Within r2SCAN molecular dynamics, one impact of a neutral 50 eV Ar atom on α-quartz SiO2(0001), 9.7 geminal silanols/nm², after OH → Cl exchange of 6.3 per nm² (θ = 0° from the surface normal, impact parameter b = 1.52 Å (Cl, height 0.7 Å) and 1.33 Å (O, depth 2.2 Å), T_slab = 0 K, depth = 0 at the topmost host atom, negative above) (remark: the total energy wasn't well conserved; one trajectory, not a mean) is found to have a projectile kinetic energy at 0.8 fs of 50.01 eV, a projectile kinetic energy at 5 fs of 49.95 eV, a projectile kinetic energy at 9.2 fs of 49.41 eV, a projectile kinetic energy at 13.4 fs of 46.81 eV, a projectile kinetic energy at 17.7 fs of 41.12 eV and a projectile kinetic energy at 22.2 fs of 37.75 eV.
Within r2SCAN molecular dynamics, one impact of a neutral 50 eV Ar atom on hydroxylated monoclinic HfO2(001), with 7.6 bridging OH per nm², after adding 7.6 HF per nm² (incident along the normal, aimed at a point 0.1 Å from the highest Hf atom, on a line that passes 0.70 Å from F at the top and 1.99 Å from H at the top, slab at 0 K, depths below the host's highest atom, negative above it) (remark: the total energy wasn't well conserved; one trajectory, not a mean) is found to have a projectile kinetic energy at 0.8 fs of 50.02 eV, a projectile kinetic energy at 5 fs of 49.88 eV, a projectile kinetic energy at 9.2 fs of 48.20 eV, a projectile kinetic energy at 13.4 fs of 38.79 eV, a projectile kinetic energy at 16.1 fs of 29.03 eV and a projectile kinetic energy at 19.1 fs of 21.69 eV.
Within r2SCAN molecular dynamics, one impact of a neutral 5 eV H atom on initially bare Si(100), with buckled dimers (p(2×2)), after adding 10.2 Cl per nm² (incident along the normal, aimed at a point 0.1 Å from the highest Si atom, on a line that passes 1.85 Å from Cl 1.0 Å above the top and 0.10 Å from Si at the top, slab at 0 K, depths below the host's highest atom, negative above it) (remark: one trajectory, not a mean) is found to have a projectile kinetic energy at 13.1 fs of 3.97 eV, a projectile kinetic energy at 15.3 fs of 4.39 eV and a projectile kinetic energy at 17.5 fs of 4.50 eV.
Within r2SCAN molecular dynamics, one impact of a neutral 15 eV Ar atom on Si0.5Ge0.5(100)-(2×1), with one Cl on each dimer atom (incident along the normal, aimed at a point 0.1 Å from the middle of the widest gap between the top atoms, on a line that passes 1.85 Å from Ge 1.2 Å below the top and 0.23 Å from Ge 2.5 Å below the top, slab at 0 K, depths below the host's highest atom, negative above it) (remark: one trajectory, not a mean) is found to have a projectile kinetic energy at 1.3 fs of 15.03 eV, a projectile kinetic energy at 8.9 fs of 15.00 eV, a projectile kinetic energy at 16.6 fs of 14.75 eV, a projectile kinetic energy at 24.3 fs of 14.21 eV, a projectile kinetic energy at 32.2 fs of 13.88 eV and a projectile kinetic energy at 40.2 fs of 14.04 eV.